Relaxed structures from a DFT study of an extra F atom in amorphous Hf41Si11N48

They can include metastable forms, forms that only their symmetry keeps from distorting, and reference structures, such as a clean host or a free molecule. Many lattices were held, and may come from another functional. Learned potentials proposed many of the starting structures, and made any amorphous part.

A cell of the glass with one added F atom (1 F, 46 Hf, 54 N and 12 Si atoms), relaxed in r2SCAN:
113
Lattice="11.7203 0.0527 0.2078 0.0506 11.385 0.2169 0.2094 0.2169 11.4832" pbc="T T T"
Hf 1.8 0.527 0.186
N 1.594 9.745 0.437
Hf 9.301 8.082 0.521
Hf 2.863 3.571 0.594
N 3.423 7.467 0.608
Hf 11.671 5.831 0.743
N 7.247 7.061 0.824
Hf 6.23 9.129 0.941
N 4.579 10.386 1.129
N 11.518 7.979 1.221
N 8.228 3.405 1.438
Hf 5.043 6.195 1.382
Si 7.565 1.68 1.519
N 3.59 1.521 1.559
Hf 1.963 8.156 1.775
Hf 11.36 10.188 1.761
Hf 10.267 3.398 2.169
N 1.2 0.096 2.262
N 3.666 4.708 2.349
N 1.536 3.045 2.439
Si 9.407 0.515 2.521
Si 8.417 9.746 2.464
N 5.457 7.954 2.557
Si 0.501 1.64 2.783
Hf 3.567 10.972 2.814
N 11.104 5.196 2.872
N 6.324 5.379 3.023
Hf 7.453 7.122 3.042
Hf 10.836 7.416 3.208
Hf 3.588 2.606 3.344
N 1.316 6.825 3.335
Hf 7.315 3.659 3.397
Hf 1.272 4.73 3.611
N 2.663 9.198 3.559
Hf 6.379 0.697 3.993
N 5.555 2.71 3.989
N 9.306 3.256 4.078
N 9.144 6.646 4.167
Hf 4.56 5.378 4.265
N 4.995 10.673 4.302
N 2.834 0.971 4.531
Hf 5.044 8.611 4.486
Si 2.08 7.83 4.553
Hf 1.243 10.819 4.685
Si 10.699 9.54 4.788
Hf 10.404 1.686 4.946
Hf 9.985 4.982 4.926
Si 8.725 10.957 4.919
N 3.599 7.049 5.102
N 6.845 7.756 5.102
N 3.206 3.901 5.197
N 0.217 3.942 5.303
Hf 8.864 7.828 5.819
Hf 1.786 2.207 5.94
N 5.646 5.152 6.017
N 0.358 0.678 6.071
N 5.815 0.954 6.054
Hf 5.233 2.914 6.142
Si 7.338 4.475 6.306
Hf 4.172 11.031 6.383
N 2.256 9.878 6.512
N 10.359 6.342 6.69
N 4.922 8.962 6.71
Hf 11.849 8.094 6.793
Hf 7.742 0.917 6.85
N 9.59 1.818 6.957
Hf 6.012 7.148 6.966
Hf 0.177 4.947 7.114
Hf 3.284 5.064 7.143
N 1.579 6.502 7.113
Hf 10.385 10.951 7.16
N 2.856 1.102 7.362
Hf 3.1 8.143 7.422
Hf 1.333 11.074 7.938
N 4.525 3.529 8.027
N 1.76 3.743 8.017
N 7.823 7.545 8.086
N 8.448 10.581 8.107
Hf 8.941 5.624 8.233
N 4.318 6.521 8.239
N 11.475 9.468 8.404
F 4.956 10.905 8.407
Si 10.122 2.18 8.55
N 10.484 3.892 8.764
N 11.293 0.953 8.863
Hf 9.411 8.879 8.968
Hf 3.185 2.298 9.059
Hf 6.707 10.179 9.259
Si 7.243 1.816 9.411
N 2.575 8.606 9.426
Hf 5.76 4.185 9.581
N 8.985 1.888 9.902
Hf 0.634 3.942 9.933
N 7.765 5.067 9.866
Si 10.629 6.792 10.091
N 6.768 0.339 10.329
N 3.591 0.476 10.283
Hf 3.395 6.723 10.295
Hf 0.612 8.905 10.272
Hf 7 7.098 10.357
N 5.574 8.8 10.409
Si 11.681 11.611 10.604
N 1.807 2.571 10.748
N 4.516 3.099 10.743
N 8.13 9.338 10.67
N 5.284 5.871 10.844
Hf 9.032 3.788 10.887
Hf 3.743 9.764 10.868
N 1.945 5.308 11.012
N 10.634 10.272 11.151
Hf 5.155 1.218 11.487
Hf 8.747 11.35 11.465
N 10.952 4.127 11.695

A cell of the glass after its guest was taken out (46 Hf, 54 N and 12 Si atoms), relaxed in r2SCAN:
112
Lattice="11.7203 0.0527 0.2078 0.0506 11.385 0.2169 0.2094 0.2169 11.4832" pbc="T T T"
Hf 1.795 0.495 0.143
N 1.578 9.712 0.459
Hf 2.918 3.541 0.57
N 3.414 7.425 0.631
Hf 9.28 8.057 0.552
Hf 11.682 5.81 0.759
N 7.241 7.019 0.87
Hf 6.24 9.12 0.872
N 4.573 10.366 1.113
N 11.506 7.953 1.251
Si 7.578 1.567 1.434
N 8.193 3.336 1.359
Hf 5.063 6.158 1.371
N 3.622 1.523 1.52
Hf 1.966 8.128 1.812
Hf 11.341 10.175 1.756
N 1.19 0.124 2.24
Hf 10.225 3.409 2.172
N 3.772 4.662 2.302
N 1.565 3.072 2.426
Si 8.355 9.822 2.379
Si 9.41 0.519 2.553
N 5.441 7.941 2.558
Si 0.514 1.681 2.777
Hf 3.571 11.01 2.786
N 11.077 5.201 2.893
Hf 7.454 7.146 3.043
N 6.339 5.395 3.07
Hf 10.844 7.398 3.243
Hf 3.614 2.637 3.317
Hf 7.272 3.616 3.26
N 1.398 6.789 3.419
N 2.677 9.218 3.552
Hf 1.2 4.698 3.668
Hf 6.45 0.649 3.979
N 5.585 2.623 3.988
N 9.184 3.311 4.078
N 9.12 6.705 4.211
Hf 4.533 5.443 4.263
N 4.991 10.701 4.308
Hf 5.059 8.64 4.365
N 2.835 1.006 4.516
Si 2.119 7.878 4.612
Hf 1.251 10.846 4.671
Si 10.721 9.542 4.802
Hf 10.458 1.796 4.999
Hf 9.89 5.004 4.991
Si 8.809 11.017 4.968
N 3.156 3.973 5.141
N 3.702 7.198 5.223
N 6.807 7.876 5.171
N 11.83 3.958 5.551
Hf 8.85 7.909 5.834
N 5.644 5.146 5.945
Hf 1.805 2.224 5.953
N 0.388 0.702 6.075
N 5.826 0.941 6.129
Hf 5.258 2.918 6.135
Hf 4.152 11.115 6.335
Si 7.31 4.531 6.435
N 2.316 9.872 6.495
Hf 0.171 8.05 6.598
N 10.351 6.423 6.728
Hf 7.768 0.89 6.861
N 9.6 1.839 6.963
Hf 6.055 7.054 6.971
Hf 3.252 5.097 7.131
N 1.573 6.508 7.117
Hf 10.422 10.981 7.171
N 5.078 9.343 7.341
N 2.916 1.076 7.359
Hf 11.846 5.008 7.365
Hf 3.233 8.254 7.527
Hf 1.344 11.064 7.933
N 4.505 3.549 7.982
N 1.746 3.735 7.996
Hf 8.864 5.722 8.194
N 4.332 6.525 8.226
N 7.727 7.699 8.199
N 8.49 10.601 8.17
N 11.513 9.449 8.429
Si 10.121 2.176 8.554
N 10.499 3.873 8.812
N 11.289 0.936 8.857
Hf 3.194 2.3 9.039
Hf 9.456 8.918 9.027
Hf 6.59 9.833 8.958
Si 7.204 1.801 9.354
Hf 5.782 4.178 9.533
N 2.553 8.565 9.464
N 8.951 1.871 9.867
Hf 0.643 3.925 9.948
N 7.769 5.067 9.87
Si 10.621 6.752 10.112
N 3.596 0.403 10.198
N 6.705 11.599 10.247
Hf 3.404 6.686 10.311
Hf 0.604 8.877 10.291
Hf 7.021 7.06 10.389
N 5.54 8.745 10.407
Si 11.662 11.585 10.597
N 1.826 2.544 10.731
N 4.531 3.051 10.68
N 8.071 9.239 10.663
Hf 9.072 3.792 10.822
N 5.28 5.828 10.838
Hf 3.725 9.717 10.902
N 1.954 5.286 11.021
N 10.583 10.244 11.099
Hf 8.621 11.279 11.236
Hf 5.182 1.148 11.393
N 10.966 4.106 11.72

A cell of the glass with one added F atom (1 F, 46 Hf, 54 N and 12 Si atoms), relaxed in r2SCAN:
113
Lattice="11.8821 0.3028 0.5806 0.3067 11.5581 -0.1774 0.5912 -0.1858 11.6515" pbc="T T T"
Hf 1.021 3.892 0.043
N 2.602 5.44 0.279
N 3.408 2.653 0.355
F 7.057 7.792 0.411
Hf 3.105 9.615 0.503
N 9.627 1.366 0.57
N 7.432 3.455 0.593
Hf 11.649 0.746 0.848
N 4.268 11.296 0.848
N 0.707 2.011 1.168
N 9.257 5.336 1.204
Hf 11.474 9.267 1.335
N 7.747 10.329 1.289
Si 6.349 2.353 1.392
N 9.723 8.116 1.367
N 5.378 6.163 1.69
Hf 3.836 4.452 1.788
Hf 1.478 6.604 1.761
Hf 2.713 1.4 1.977
N 2.825 8.386 2.088
Hf 8.697 0.227 2.182
Hf 7.368 5.026 2.223
Hf 5.859 11.187 2.187
N 11.164 11.211 2.247
N 11.953 5.246 2.292
N 5.567 3.532 2.404
N 7.012 1.333 2.714
Hf 0.322 3.271 2.934
Hf 10.225 6.593 2.876
Hf 7.791 8.733 2.907
N 2.454 3.184 3.03
Hf 4.439 7.33 3.015
N 5.73 9.283 3.113
N 2.945 5.889 3.155
N 8.133 6.716 3.292
N 11.891 8.25 3.296
N 1.904 11.3 3.292
N 4.291 0.875 3.544
Hf 1.762 9.283 3.744
N 8.047 4.055 3.906
Hf 5.58 2.416 4.162
Hf 11.604 11.769 4.195
Si 9.021 10.682 4.434
N 10.971 2.213 4.544
N 0.421 4.309 4.705
Hf 2.47 4.567 4.694
Hf 8.759 2.473 4.919
N 10.324 6.57 5.001
Hf 3.113 0.128 5.067
N 3.211 9.315 5.144
Hf 8.426 5.724 5.242
Hf 5.331 9.37 5.18
Hf 10.525 8.66 5.355
Si 5.086 4.633 5.646
Si 5.762 6.885 5.584
Si 7.873 8.864 5.737
N 12.068 10.127 5.683
N 6.896 1.86 5.76
N 5.218 11.231 6.101
N 9.478 3.848 6.226
N 1.993 6.297 6.189
Hf 7.361 11.526 6.307
Hf 11.464 3.079 6.494
Si 3.303 2.371 6.557
Hf 11.815 6.21 6.628
N 1.969 3.512 6.736
Hf 2.881 8.008 7.026
Si 1.449 0.71 7.326
Si 11.93 10.84 7.32
Si 9.681 0.611 7.4
Hf 5.81 2.757 7.43
N 8.252 6.143 7.41
N 10.767 8.046 7.382
Hf 3.254 5.029 7.525
Hf 9.225 4.47 8.102
N 11.352 4.884 8.051
Hf 4.262 0.107 8.227
Hf 6.278 5.723 8.201
N 3.597 9.739 8.216
N 7.24 3.833 8.329
N 4.077 6.834 8.32
Hf 8.693 7.877 8.411
Hf 0.828 3.493 8.61
N 1.54 8.006 8.749
Si 10.62 2.065 9.011
Si 7.471 11.039 9.035
Hf 5.174 8.627 9.12
Hf 11.456 8.663 9.208
Hf 1.906 10.158 9.214
N 5.354 2 9.399
N 2.467 4.633 9.448
N 6.812 7.377 9.437
N 8.687 9.833 9.513
Si 1.978 1.185 9.638
N 5.817 10.605 9.568
N 9.394 3.165 9.845
N 9.987 7.331 10.098
Hf 7.321 2.938 10.226
Hf 4.218 3.575 10.203
Hf 2.674 6.643 10.205
Hf 9.609 0.117 10.444
N 7.57 0.757 10.406
N 5.869 4.76 10.439
N 4.378 7.903 10.893
N 11.051 10.002 11.042
Hf 5.404 0.748 11.105
N 11.852 4.365 11.122
Hf 5.988 6.557 11.319
Hf 9.225 8.927 11.443
N 1.916 10.012 11.405
N 1.043 7.042 11.468
Hf 11.037 6.289 11.587
Hf 10.063 3.273 11.787

A cell of the glass after its guest was taken out (46 Hf, 54 N and 12 Si atoms), relaxed in r2SCAN:
112
Lattice="11.8821 0.3028 0.5806 0.3067 11.5581 -0.1774 0.5912 -0.1858 11.6515" pbc="T T T"
Hf 1.02 3.901 0.019
N 2.865 5.603 0.206
N 3.344 2.664 0.356
Hf 3.046 9.664 0.513
N 9.598 1.352 0.557
N 7.452 3.473 0.587
Hf 11.626 0.762 0.832
N 4.262 11.312 0.853
N 0.669 2.043 1.139
N 9.312 5.316 1.254
Hf 11.46 9.277 1.344
N 7.683 10.246 1.308
Si 6.337 2.39 1.357
N 9.694 8.107 1.383
N 5.596 6.339 1.597
Hf 1.554 6.646 1.732
Hf 3.792 4.341 1.787
Hf 2.684 1.343 2.004
N 2.882 8.403 2.094
Hf 8.665 0.195 2.157
Hf 7.414 5.056 2.209
Hf 5.838 11.159 2.211
N 11.146 11.216 2.237
N 12.057 5.272 2.274
N 5.575 3.59 2.388
N 6.972 1.321 2.647
Hf 0.345 3.282 2.928
Hf 10.287 6.609 2.916
N 2.458 3.162 3.035
Hf 4.515 7.363 2.975
Hf 7.821 8.727 2.998
N 3.017 5.879 3.111
N 5.729 9.283 3.185
N 1.915 11.297 3.248
N 8.18 6.719 3.32
N 11.949 8.249 3.259
N 4.279 0.885 3.538
Hf 1.768 9.284 3.747
N 8.027 4.061 3.92
Hf 5.583 2.427 4.146
Hf 11.59 11.77 4.183
Si 9.043 10.714 4.439
N 10.994 2.222 4.546
N 0.425 4.337 4.697
Hf 2.484 4.614 4.69
Hf 8.769 2.487 4.921
N 10.339 6.596 5.026
Hf 3.123 0.126 5.08
N 3.211 9.332 5.154
Hf 5.335 9.352 5.243
Hf 8.422 5.729 5.253
Hf 10.501 8.678 5.403
Si 5.724 6.836 5.563
N 6.895 1.865 5.729
Si 5.067 4.595 5.659
N 12.078 10.125 5.687
Si 7.874 8.873 5.798
N 5.226 11.249 6.081
N 9.494 3.871 6.218
N 2.014 6.291 6.18
Hf 7.363 11.532 6.294
Hf 11.481 3.094 6.481
Si 3.3 2.385 6.552
Hf 11.828 6.219 6.639
N 1.946 3.503 6.734
Hf 2.942 7.995 7.002
Si 1.466 0.692 7.315
Si 11.925 10.857 7.317
Si 9.677 0.622 7.384
Hf 5.815 2.737 7.411
N 8.222 6.144 7.446
N 10.748 8.045 7.416
Hf 3.246 5.011 7.537
Hf 9.228 4.466 8.104
N 11.35 4.907 8.068
Hf 4.285 0.104 8.223
N 3.646 9.723 8.18
N 7.252 3.799 8.306
Hf 6.274 5.691 8.261
N 4.098 6.805 8.347
Hf 8.651 7.857 8.482
Hf 0.813 3.493 8.61
N 1.536 8.033 8.695
Si 10.627 2.065 8.997
Si 7.473 11.032 9.017
Hf 5.19 8.632 9.17
Hf 11.438 8.67 9.205
Hf 1.946 10.149 9.177
N 5.35 1.953 9.378
N 2.441 4.625 9.48
N 8.686 9.824 9.504
Si 1.982 1.18 9.622
N 6.771 7.304 9.621
N 5.835 10.598 9.582
N 9.402 3.157 9.842
Hf 2.615 6.696 10.143
N 9.964 7.328 10.136
Hf 7.317 2.921 10.219
Hf 4.192 3.504 10.162
Hf 9.593 0.126 10.421
N 7.571 0.738 10.41
N 5.872 4.632 10.391
N 4.22 8.018 10.849
Hf 5.413 0.735 11.099
N 11.85 4.353 11.131
N 10.976 9.996 11.1
Hf 5.573 6.365 11.328
N 1.854 10.027 11.387
N 1.029 7.028 11.458
Hf 9.258 8.948 11.456
Hf 11.028 6.285 11.609
Hf 10.067 3.257 11.789

A cell of the glass with one added F atom (1 F, 46 Hf, 54 N and 12 Si atoms), relaxed in r2SCAN:
113
Lattice="11.6428 -0.066 0.0391 -0.0658 11.625 0.025 0.0398 0.024 11.5305" pbc="T T T"
Hf 7.132 4.832 0.092
N 4.156 9.834 0.086
N 4.81 6.234 0.246
N 8.785 3.756 0.438
N 8.191 6.578 0.537
N 10.256 1.329 0.64
N 8.139 10.008 0.755
Hf 4.107 4.313 0.908
Hf 10.066 5.521 0.924
N 1.884 2.02 1.013
Hf 0.323 8.014 1.158
Hf 0.377 0.7 1.616
N 7.641 1.058 1.634
N 2.459 8.21 1.605
Hf 1.018 3.955 1.654
N 6.054 8.889 1.658
N 0.559 6.055 1.861
Hf 8.441 8.315 1.943
N 4.711 0.405 1.979
Hf 9.294 2.528 2.075
Hf 5.776 6.922 2.136
N 6.041 4.553 2.172
Hf 3.686 10.002 2.202
Hf 6.031 2.17 2.541
Hf 6.798 10.795 2.452
N 1.975 11.159 2.469
N 10.447 7.966 2.551
Hf 3.094 1.609 2.746
N 2.81 4.388 2.809
N 9.786 4.688 2.928
Hf 2.503 6.588 2.874
Hf 7.762 4.912 3.406
N 7.521 6.974 3.376
N 8.363 9.736 3.588
N 7.882 2.765 3.712
N 4.478 6.745 3.692
Si 11.523 2.186 3.806
Hf 11.053 6.156 3.839
N 11.422 0.209 3.919
Hf 4.531 4.442 3.889
Si 1.296 11.111 4.05
N 4.628 10.075 4.062
Hf 10.334 9.348 4.237
N 6.685 0.319 4.303
N 4.644 2.351 4.305
N 1.377 6.61 4.551
N 2.501 0.579 4.729
N 0.879 9.577 4.778
Si 7.924 1.452 4.916
Hf 1.52 4.311 4.93
Hf 4.668 0.326 5.087
N 10.143 7.495 5.247
Hf 4.696 8.42 5.205
Hf 9.578 3.584 5.285
N 7.817 5.078 5.446
Hf 8.091 7.132 5.444
Si 1.846 8.111 5.374
Hf 7.713 10.429 5.475
N 3.536 4.772 5.683
N 11.257 4.816 5.729
Hf 10.376 0.705 5.974
N 6.683 8.524 6.038
N 9.802 10.198 6.141
Si 2.104 1.224 6.29
N 1.906 2.913 6.534
Si 4.04 6.038 6.796
N 0.765 0.334 6.913
Si 6.939 2.312 6.86
Hf 4.156 3.21 6.926
Hf 0.264 9.81 6.892
N 3.757 1.02 6.953
N 4.244 9.561 7.02
Hf 10.738 6.483 7.128
N 7.297 10.733 7.519
Hf 0.122 3.443 7.638
Hf 7.409 4.863 7.591
N 5.296 5.039 7.577
N 8.761 6.48 7.644
Si 9.096 2.789 7.925
Hf 6.06 9.141 8.01
Hf 2.989 8.106 8.061
N 10.657 8.371 8.193
Hf 9.15 9.923 8.233
Hf 3.577 11.096 8.34
N 0.102 5.283 8.47
N 1.721 9.883 8.49
Si 9.79 0.718 8.806
F 3.383 3.47 8.822
Hf 7.068 0.57 8.893
Hf 0.778 0.246 9.151
N 4.721 7.832 9.295
N 5.372 10.902 9.43
N 0.602 2.461 9.471
N 7.69 8.747 9.501
Hf 5.068 5.82 9.552
N 7.085 5.662 9.659
Hf 8.702 7.062 9.725
Hf 0.324 8.636 9.697
N 2.786 0.6 9.912
N 2.007 7.415 9.98
Hf 0.856 5.614 10.305
Hf 2.337 2.566 10.509
Hf 10.274 2.731 10.605
Si 5.509 2.684 10.827
N 10.966 7.004 11.024
Hf 6.484 9.72 11.103
Hf 4.405 0.222 11.239
N 2.439 4.551 11.332
Hf 3.561 7.95 11.274
Hf 9.432 11.306 11.263
Si 7.035 0.955 11.55
Si 0.186 10.414 11.465
N 11.379 4.188 11.571

A cell of the glass after its guest was taken out (46 Hf, 54 N and 12 Si atoms), relaxed in r2SCAN:
112
Lattice="11.6428 -0.066 0.0391 -0.0658 11.625 0.025 0.0398 0.024 11.5305" pbc="T T T"
Si 6.958 0.899 0.031
Hf 7.068 4.83 0.034
N 11.321 4.161 0.071
N 4.123 9.854 0.052
N 4.83 6.177 0.194
N 8.752 3.763 0.401
N 8.176 6.591 0.449
N 10.294 1.359 0.617
N 8.106 10 0.749
Hf 10.058 5.522 0.91
N 1.941 2.011 0.983
Hf 4.107 4.31 0.981
Hf 0.342 8.019 1.16
Hf 0.434 0.693 1.537
N 7.676 1.016 1.625
Hf 1.061 3.958 1.634
N 2.473 8.199 1.573
N 6 8.893 1.646
N 4.719 0.396 1.949
N 0.56 6.056 1.905
Hf 8.45 8.329 1.924
Hf 9.282 2.519 2.026
Hf 5.768 6.91 2.098
N 6.047 4.543 2.172
Hf 3.696 9.963 2.164
N 1.99 11.152 2.441
Hf 6.046 2.198 2.456
N 10.45 7.99 2.538
Hf 6.773 10.782 2.472
Hf 3.12 1.597 2.704
N 2.837 4.363 2.897
N 9.811 4.691 2.905
Hf 2.531 6.576 2.85
N 7.514 6.977 3.326
Hf 7.789 4.909 3.376
N 8.375 9.73 3.593
N 7.905 2.765 3.705
N 4.483 6.776 3.659
Si 11.512 2.125 3.787
Hf 11.078 6.17 3.839
N 11.433 0.175 3.907
Hf 4.577 4.45 4.004
N 4.662 10.103 4.036
Si 1.319 11.108 4.023
N 4.698 2.32 4.139
Hf 10.362 9.391 4.216
N 6.723 0.315 4.333
N 1.423 6.606 4.552
N 2.508 0.607 4.691
N 0.924 9.575 4.767
Si 7.852 1.534 4.988
Hf 1.611 4.367 4.975
Hf 4.706 0.402 5.055
Hf 9.658 3.616 5.225
N 10.149 7.528 5.228
Hf 4.739 8.436 5.165
N 7.999 5.115 5.391
Hf 8.088 7.196 5.355
Si 1.889 8.107 5.366
Hf 7.748 10.466 5.484
N 11.298 4.845 5.724
N 3.649 4.782 5.815
Hf 10.405 0.728 6.008
N 6.724 8.623 5.992
N 9.848 10.238 6.14
Si 2.114 1.233 6.259
N 1.879 2.917 6.547
Si 4.607 6.003 6.762
N 0.788 0.349 6.916
N 3.745 1.023 6.928
Si 6.768 2.406 6.913
Hf 0.328 9.822 6.886
N 4.268 9.526 7.026
Hf 10.723 6.53 7.116
Hf 3.977 3.247 7.212
Hf 7.419 4.99 7.462
N 7.338 10.75 7.531
Hf 0.107 3.506 7.64
N 8.758 6.543 7.652
Si 9.056 2.832 7.85
Hf 3.09 8.072 8.018
Hf 6.098 9.145 7.997
N 10.748 8.422 8.154
Hf 9.192 9.937 8.241
Hf 3.595 11.106 8.332
N 0.084 5.344 8.456
N 1.79 9.847 8.473
Si 9.777 0.759 8.796
Hf 7.064 0.592 8.883
N 3.606 3.959 9.019
Hf 0.785 0.335 9.154
N 4.732 7.878 9.33
N 5.38 10.919 9.409
N 0.644 2.541 9.47
Hf 4.86 5.644 9.486
N 6.968 5.577 9.548
N 7.685 8.768 9.497
Hf 8.541 7.018 9.734
Hf 0.41 8.58 9.667
N 2.788 0.657 9.853
N 2.089 7.314 9.885
Hf 2.503 2.728 10.348
Hf 0.869 5.579 10.31
Hf 10.305 2.751 10.582
Si 5.526 2.671 10.879
N 11.068 6.979 11.044
Hf 6.441 9.731 11.086
Hf 3.619 7.927 11.207
Hf 4.368 0.256 11.255
Hf 9.373 11.354 11.284
Si 0.112 10.396 11.385
N 2.372 4.561 11.505

A cell of the glass after its guest was taken out (46 Hf, 54 N and 12 Si atoms), relaxed in r2SCAN:
112
Lattice="11.6428 -0.066 0.0391 -0.0658 11.625 0.025 0.0398 0.024 11.5305" pbc="T T T"
N 4.136 9.863 0.04
N 11.365 4.169 0.088
Hf 7.117 4.643 0.065
N 4.764 6.22 0.252
N 8.876 3.791 0.479
N 10.349 1.422 0.65
N 8.142 6.519 0.579
N 7.971 9.936 0.748
Hf 4.131 4.277 0.812
Hf 10.066 5.535 0.953
N 1.819 1.967 1.084
Hf 0.334 8.04 1.164
N 7.754 0.99 1.503
Hf 0.344 0.599 1.604
N 2.451 8.217 1.595
Hf 1.049 3.972 1.686
N 5.93 8.86 1.691
N 4.8 0.319 1.861
N 0.578 6.073 1.894
Hf 8.444 8.278 1.948
Hf 9.349 2.54 2.082
N 6.049 4.498 2.145
Hf 5.788 6.873 2.103
Hf 3.741 9.949 2.136
Hf 6.148 2.122 2.492
Hf 6.779 10.749 2.464
N 2.01 11.14 2.476
N 10.455 7.962 2.557
Hf 3.173 1.48 2.659
N 2.867 4.403 2.8
Hf 2.546 6.595 2.885
N 9.825 4.685 2.959
Hf 7.787 4.904 3.379
N 7.531 6.965 3.377
N 8.369 9.709 3.601
N 7.919 2.756 3.707
N 4.513 6.716 3.693
Si 11.526 2.172 3.835
N 11.466 0.211 3.917
Hf 4.56 4.378 3.903
Hf 11.096 6.146 3.858
N 4.668 2.256 4.074
N 4.676 10.134 4.057
Si 1.343 11.109 4.067
N 6.737 0.322 4.263
Hf 10.336 9.319 4.25
N 1.424 6.581 4.58
N 2.538 0.603 4.738
N 0.889 9.575 4.788
Si 7.933 1.461 4.942
Hf 1.569 4.301 4.988
Hf 4.742 0.42 5.113
Hf 4.697 8.469 5.178
Hf 9.606 3.585 5.273
N 10.152 7.488 5.255
N 7.868 5.068 5.424
Hf 8.094 7.126 5.431
Si 1.88 8.113 5.359
Hf 7.737 10.434 5.503
N 3.614 4.684 5.722
N 11.28 4.803 5.757
Hf 10.415 0.704 5.994
N 6.682 8.526 6.034
N 9.822 10.201 6.185
Si 2.138 1.256 6.315
N 1.921 2.937 6.641
Si 6.832 2.289 6.833
Si 4.049 6.002 6.784
N 0.789 0.337 6.915
Hf 0.281 9.822 6.9
N 3.772 1.057 6.991
N 4.233 9.548 7.026
Hf 10.747 6.482 7.143
Hf 4.203 3.243 7.249
N 5.438 5.206 7.498
Hf 7.471 4.83 7.581
N 7.343 10.731 7.552
Hf 0.133 3.449 7.673
N 8.79 6.455 7.66
Si 9.092 2.664 7.84
Hf 6.065 9.165 7.993
Hf 3.009 8.1 8.079
N 10.682 8.383 8.192
Hf 9.14 9.93 8.302
Hf 3.566 11.106 8.362
N 0.061 5.291 8.511
N 1.73 9.852 8.517
Si 9.754 0.725 8.927
Hf 7.004 0.631 8.997
Hf 0.769 0.237 9.182
N 4.731 7.887 9.332
N 5.374 10.896 9.428
N 0.587 2.461 9.478
Hf 5.141 5.79 9.513
N 7.676 8.687 9.488
N 7.155 5.582 9.669
Hf 0.332 8.611 9.701
Hf 8.692 7.004 9.76
N 2.748 0.557 9.957
Si 4.973 2.984 9.993
N 2.014 7.393 9.999
Hf 0.86 5.593 10.337
Hf 2.273 2.505 10.625
Hf 10.3 2.768 10.616
N 10.975 6.98 11.038
Hf 6.395 9.558 11.048
Hf 4.496 0.322 11.19
Hf 3.579 7.944 11.251
Si 6.869 1.746 11.447
N 2.387 4.504 11.413
Si 11.374 10.34 11.406
Hf 8.993 -0.007 11.493

A cell of the glass after its guest was taken out (46 Hf, 54 N and 12 Si atoms), relaxed in r2SCAN:
112
Lattice="11.6428 -0.066 0.0391 -0.0658 11.625 0.025 0.0398 0.024 11.5305" pbc="T T T"
Hf 7.048 4.581 0.043
N 4.142 9.893 0.05
N 11.378 4.183 0.068
N 4.727 6.229 0.237
N 8.877 3.8 0.347
N 8.107 6.525 0.495
N 10.372 1.442 0.633
N 8.004 9.964 0.747
Hf 10.051 5.531 0.898
N 1.916 2.015 1.002
Hf 4.107 4.292 0.96
Hf 0.331 8.049 1.151
Hf 0.418 0.655 1.53
N 7.782 0.993 1.528
Hf 1.072 3.992 1.638
N 2.449 8.243 1.576
N 5.967 8.874 1.677
N 4.784 0.372 1.902
N 0.581 6.088 1.895
Hf 8.437 8.301 1.926
Hf 9.309 2.557 2.026
Hf 5.783 6.874 2.047
N 6.061 4.486 2.115
Hf 3.733 9.97 2.14
N 2.011 11.159 2.429
Hf 6.139 2.151 2.541
N 10.452 8.002 2.54
Hf 6.783 10.764 2.468
Hf 3.17 1.552 2.679
N 2.842 4.4 2.877
N 9.821 4.7 2.895
Hf 2.559 6.619 2.857
N 7.529 6.968 3.33
Hf 7.786 4.898 3.355
N 8.369 9.723 3.599
N 7.961 2.754 3.744
N 4.525 6.746 3.656
Si 11.509 2.119 3.791
Hf 11.091 6.177 3.83
N 11.44 0.165 3.874
Hf 4.59 4.432 3.96
N 4.691 10.117 4.04
Si 1.329 11.106 4.011
N 4.679 2.288 4.153
Hf 10.353 9.386 4.218
N 6.741 0.345 4.294
N 1.435 6.602 4.551
N 2.518 0.604 4.683
N 0.924 9.575 4.757
Si 7.866 1.535 5.039
Hf 1.635 4.386 4.969
Hf 4.722 0.393 5.085
Hf 9.664 3.62 5.213
N 10.154 7.523 5.234
Hf 4.746 8.436 5.153
Hf 8.085 7.188 5.329
Si 1.914 8.116 5.34
N 7.961 5.111 5.394
Hf 7.755 10.478 5.505
N 11.314 4.837 5.723
N 3.698 4.752 5.803
Hf 10.412 0.731 6.045
N 6.736 8.614 5.989
N 9.843 10.242 6.166
Si 2.111 1.23 6.254
N 1.905 2.923 6.554
Si 4.527 5.992 6.831
N 0.778 0.349 6.896
N 3.723 0.998 6.945
Si 6.714 2.351 6.939
Hf 0.331 9.824 6.872
N 4.26 9.517 7.022
Hf 10.737 6.525 7.125
Hf 4.034 3.186 7.188
Hf 7.47 4.941 7.465
Hf 0.133 3.507 7.62
N 7.357 10.739 7.56
N 8.808 6.469 7.716
Si 9.07 2.762 7.791
Hf 3.101 8.052 8.047
Hf 6.099 9.149 7.983
N 10.761 8.433 8.13
Hf 9.173 9.939 8.295
N 0.153 5.345 8.442
Hf 3.58 11.083 8.353
N 1.773 9.852 8.482
Si 9.759 0.771 8.857
Hf 7.02 0.6 9.008
Hf 0.781 0.306 9.158
N 3.979 3.678 9.154
N 0.633 2.517 9.434
N 4.743 7.906 9.36
N 5.382 10.889 9.421
N 7.664 8.7 9.493
N 6.968 5.524 9.571
Hf 4.923 5.67 9.557
Hf 0.386 8.604 9.661
Hf 8.506 6.946 9.798
N 2.787 0.621 9.899
N 2.071 7.357 9.914
Hf 0.868 5.608 10.319
Si 5.151 2.897 10.351
Hf 2.391 2.639 10.477
Hf 10.339 2.778 10.584
N 11.034 6.989 11.033
Hf 6.412 9.609 11.046
Hf 4.468 0.321 11.207
Hf 3.59 7.967 11.225
N 2.396 4.566 11.438
Si 11.457 10.354 11.364
Si 6.962 1.597 11.513
Hf 9.032 11.581 11.468
